Within r2SCAN meta-GGA, RbLiZrS3 (P21/m) is found to have a 4p-projected electron count per Rb site in the occupied bands of 6.0, an occupied Rb 4p band centre relative to the VBM of -10.16 eV, a 4d-projected electron count per Zr site in the occupied bands of 2.5, a 3p-projected electron count per S site in the occupied bands of 4.9 and an occupied S 3p band centre relative to the VBM of -1.69 eV.
Within r2SCAN+rVV10, Sc(NO3)3 (P21/c) is found to have a CBM effective mass of 4.10 m₀.
Y2MgTe4 (C2/m) was studied in r2SCAN+rVV10, where its rigidity modulus equals 22.0 GPa, its Young's modulus (Y) equals 55.7 GPa, its transverse contraction ratio equals 0.27, its ρ equals 5.28 g/cm³, its bulk modulus (K) equals 39.6 GPa and its AU equals 0.51.
Fr2Pd3Te4 (Fmmm) was studied in r2SCAN+rVV10, where its electric field gradient Vzz at Fr equals 14.0 ×10²¹ V/m², its η of the EFG at Fr equals 0.81, its electric field gradient Vzz at Te equals 1.07 ×10²¹ V/m² and its η of the EFG at Te equals 0.63.